DFT results

Formula & Symmetry & System & Theory & Remark & Result \\
\hline
the gas-phase reaction GeMe3(NiPr2) → GeMe3(NHiPr) + propene & - & - & transition-state theory on ωB97M(2)//PBE0-D3(BJ) & not checked against measurements & log10 of the high-pressure-limit unimolecular rate constant k∞ in s⁻¹ at 200 °C -16.3; log10 of the high-pressure-limit unimolecular rate constant k∞ in s⁻¹ at 300 °C -11.2; log10 of the high-pressure-limit unimolecular rate constant k∞ in s⁻¹ at 400 °C -7.5 \\
hexagonal La2O3 & P-3m1 & vacancy on the La sublattice, total magnetization (μB): 1 for q = 0, 0 for q = -1, metastable minimum for q = 0 & HSE06 & the same atoms are lower as another defect; from an extrapolated curve; such values missed their lab check & relaxation energy in charge state 0, from the equilibrium geometry of charge state -1 1.05 eV; Huang–Rhys factor in charge state 0, starting from the geometry of charge state -1 41 \\
the aqueous oxidation of the Si-Si bond of SiHF-Si on an edge of a ten-atom cage cut from silicon and capped with H, as on a (100) face (a cluster model of silicon) by HO2⁻ & - & 3 further explicit waters, etchant at 1 mol/L, multistep oxidation & r2SCAN-D4/SMD//B3LYP-D4 & this method missed its lab check & largest free energy barrier at 25 °C measured from the reactants or any preceding minimum 22.0 kJ/mol; log10 of the Eyring rate constant per bond (s⁻¹) at 25 °C and 1 M etchant 8.9 \\
OH-terminated amorphous Al2O3 (7.2 OH nm⁻²) & - & reaction HfI4 → HfI3* + I*, 1.11 nm² surface unit cell, gas-phase pressure of 10 Pa & transition-state theory on r2SCAN+rVV10 & this method missed its lab check on sticking probabilities; includes a surface proton's move; one patch of a glass that a learned potential made; other bonds change too; the product can fall back, so it assumes a further step that takes 1 s; the slab has a lower form & log₁₀ of the net reaction rate per surface site (s⁻¹) at 150 °C, side reactions ignored -2.7; log₁₀ of the net reaction rate per surface site (s⁻¹) at 250 °C, side reactions ignored -2.2; log₁₀ of the net reaction rate per surface site (s⁻¹) at 350 °C, side reactions ignored -1.9; log₁₀ of the net reaction rate per surface site (s⁻¹) at 450 °C, side reactions ignored -1.7 \\
a-SiO2 surface covered with fluorine at 4.1 atoms/nm² & - & (cyclopentadienyl)tris(dimethylamido)hafnium adsorbed, 1.45 nm² surface unit cell, gas-phase pressure of 10 Pa & transition-state theory on rev-vdW-DF2//r2SCAN+rVV10 & not checked against measurements; one patch of a glass that a learned potential made; the slab has a lower form & log10 θ_mol,eq (fractional, non-reactive) at 250 °C -13.1 \\
isolated B⁰–Ne⁰ atom pair & - & lowest state found, impact parameter b = 0, vs. Ecm & scalar-relativistic ωB97M-V & not checked against measurements & r_min(E = 1000 eV) 0.2222 Å; r_min(E = 3000 eV) 0.1202 Å \\
clean AlN(0001)-2×2 with Al adatoms & - & reaction SiH4(g) → SiH3* + H* (dissociative adsorption; SiH3 goes to the Al adatom and H to the Al rest atom) at an adatom and the nearest rest atom (bare Al and bare Al), 1.00 nm² cell & rev-vdW-DF2//r2SCAN+rVV10 & not checked against measurements; other bonds change too; the product isn't quite the equation's & final-state energy referenced to the separated reactants -1.49 eV \\
freestanding (-101)-oriented monoclinic Hf0.5Zr0.5O2 (P21/c) thin film with a thickness of 8 cation layers & - & strained -1.5% along both in-plane axes, Hf and Zr on alternating atomic planes, nothing adsorbed & r2SCAN+rVV10 & not checked against measurements & mean effective coordination number CN_eff for cation plane 1 from the top surface and its counterpart from the bottom surface 5.2; mean effective coordination number CN_eff for cation plane 2 from the top surface and its counterpart from the bottom surface 6.9; mean effective coordination number CN_eff for cation plane 3 from the top surface and its counterpart from the bottom surface 6.7; mean effective coordination number CN_eff for cation plane 4 from the top surface and its counterpart from the bottom surface 6.8 \\
the gas-phase reaction WOI4 → WOI3 + I & - & - & PBE0-D3(BJ) & not checked against measurements & enthalpy of reaction at 298 K 123.7 kJ/mol; reaction entropy at 298 K and 1 bar 156 J/(mol K) \\
SiH3N(C(CH3)(NCH(CH3)2))(CH(CH3)2) adsorbed on Co(0001) & - & - & rev-vdW-DF2 & this method missed its lab check on binding energies; some starts fell apart, so it may be short-lived & Gibbs adsorption energy within the harmonic approximation at 200 °C and 10 Pa 0.81 eV; Gibbs adsorption energy within the harmonic approximation at 300 °C and 10 Pa 1.09 eV; Gibbs adsorption energy within the harmonic approximation at 400 °C and 10 Pa 1.36 eV \\
bare Cu(111) & - & reaction HfCp(NMe2)3 → C11H22HfN3* + H* (by C-H scission; HfCp(NMe2)3 = (cyclopentadienyl)tris(dimethylamido)hafnium) at a full inhibitor layer of benzotriazole (bound by benzotriazole → C6H4N3* + ½ H2; 4.7 per nm²), less one molecule per cell,, 1.48 nm² cell & optB88-vdW//r2SCAN+rVV10 & not checked against measurements; the inhibitors move aside, over an unknown barrier & ETS − E(separated reactants) 1.32 eV; activation barrier from the adsorbed state 2.37 eV; transition-state energy difference between the inhibited and uninhibited surfaces (inhibited − uninhibited, each at its best site) 1.85 eV \\
wurtzite ZnO with Be on 25% of the cation sites & - & (0001) film at 0% biaxial strain, one quasi-random Zn36Be12O48 cell & r2SCAN & the same calculation in r2SCAN+rVV10 missed its lab check & ε∞,⊥ 3.85; optical dielectric constant along the c-axis 3.92 \\